DFT results

Task: estimate the DFT-HSE06 result for an O vacancy with added S near the interface of amorphous HfO2 on amorphous InGaZnO4 (0.8 Å into the amorphous InGaZnO4 from interface 1) (remark: one site in one model; includes a wider rearrangement of the stack; not checked against measurements).
Answer: binding energy (positive if bound) relative to a free S atom (charge +1 before and after) 3.74 eV and binding energy (positive if bound) relative to a free S atom (charge 0 before and after) 4.23 eV

Task: estimate the DFT-HSE06 result for an O vacancy with added S near the interface of amorphous SiO2 on amorphous InGaZnO4 (0.8 Å into the amorphous InGaZnO4 from interface 1) (remark: one site in one model; not checked against measurements).
Answer: binding energy (positive if bound) relative to a free S atom (charge +1 before and after) 3.62 eV and binding energy (positive if bound) relative to a free S atom (charge 0 before and after) 4.90 eV

Q: What does DFT-r2SCAN give for O-deficient site (V_O) with added S close to the a-Al2O3/a-InGaZnO4 interface (0.4 Å into the amorphous Al2O3 from interface 2) (remark: one site in one model; includes a wider rearrangement of the stack; an unsure charge correction; a lower structure may be missing; not checked against measurements)?
A: The binding energy (positive if bound) relative to a free S atom (charge +2 before and after) is 2.84 eV, the binding energy (positive if bound) relative to a free S atom (Fermi level at the VBM of amorphous InGaZnO4) is 2.84 eV, the binding energy (positive if bound) relative to a free S atom (Fermi level at mid-gap of amorphous InGaZnO4) is 2.84 eV and the binding energy (positive if bound) relative to a free S atom (Fermi level at the CBM of amorphous InGaZnO4) is 2.84 eV.

Q: What does DFT-r2SCAN give for O-deficient site (V_O) with added S close to the a-Al2O3/a-InGa3Zn2O8 interface (0.3 Å into the amorphous InGa3Zn2O8 from interface 1) (remark: one site in one model; includes a wider rearrangement of the stack; a lower structure may be missing; an unsure charge correction; not checked against measurements)?
A: The binding energy (positive if bound) relative to a free S atom (Fermi level at the VBM of amorphous InGa3Zn2O8) is 1.97 eV.

Q: What does DFT-r2SCAN give for a Si dangling bond (backed by two Ge and one Si) with added S near the interface of HfO2/SiO2 on Si0.75Ge0.25(001) strained to Si (0.6 Å into the Si0.75Ge0.25 from interface 4, the lower (001) face of Si0.75Ge0.25 against SiO2) (remark: one site in one model; the site was built around H, so may be tight; a lower structure may be missing; the passivant also bonds to other atoms; not checked against measurements)?
A: The binding energy (positive if bound) relative to a free S atom (charge -1 before and after) is 3.95 eV, the binding energy (positive if bound) relative to a free S atom (Fermi level at the VBM of Si0.75Ge0.25) is 3.67 eV, the binding energy (positive if bound) relative to a free S atom (Fermi level at mid-gap of Si0.75Ge0.25) is 3.95 eV and the binding energy (positive if bound) relative to a free S atom (Fermi level at the CBM of Si0.75Ge0.25) is 3.95 eV.

Task: estimate the DFT-HSE06 result for O-deficient site (V_O) with added S close to the a-Al2O3/a-In3GaZn2O8 interface (0.4 Å into the amorphous In3GaZn2O8 from interface 1) (remark: one site in one model; a lower structure may be missing; includes a wider rearrangement of the stack; not checked against measurements).
Answer: binding energy (positive if bound) relative to a free S atom (charge +2 before and after) 2.11 eV

Q: What does DFT-r2SCAN give for a regular Si-Si bond with added S near the interface of nitrided SiO2 on Si(001) (1.2 Å into the Si from interface 1) (remark: one site in one model; not checked against measurements)?
A: The binding energy (positive if bound) relative to a free S atom (charge 0 before and after) is 3.41 eV, the binding energy (positive if bound) relative to a free S atom (Fermi level at the VBM of Si) is 3.41 eV, the binding energy (positive if bound) relative to a free S atom (Fermi level at mid-gap of Si) is 3.41 eV and the binding energy (positive if bound) relative to a free S atom (Fermi level at the CBM of Si) is 3.41 eV.

Task: estimate the DFT-HSE06 result for O-deficient site (V_O) with added S close to the a-HfO2/a-In2O3 interface (1.0 Å into the amorphous HfO2 from interface 1) (remark: one site in one model; not checked against measurements).
Answer: binding energy (positive if bound) relative to a free S atom (charge +1 before and after) 3.15 eV and binding energy (positive if bound) relative to a free S atom (charge 0 before and after) 5.12 eV

Task: estimate the DFT-HSE06 result for a Si dangling bond (backed by three N) with added S near the interface of SiO2 on Si3N4 (2.0 Å into the amorphous Si3N4 from interface 1) (remark: one site in one model; the site was built around H, so may be tight; a lower structure may be missing; the passivant also bonds to other atoms; not checked against measurements).
Answer: binding energy (positive if bound) relative to a free S atom (charge +1 before and after) 3.58 eV and binding energy (positive if bound) relative to a free S atom (Fermi level at the VBM of amorphous Si3N4) 3.58 eV

Q: What does DFT-HSE06 give for O-deficient site (V_O) with added S close to the a-Al2O3/a-InGaZn4O7 interface (0.1 Å into the amorphous Al2O3 from interface 1) (remark: one site in one model; includes a wider rearrangement of the stack; not checked against measurements)?
A: The binding energy (positive if bound) relative to a free S atom (charge 0 before and after) is 4.79 eV.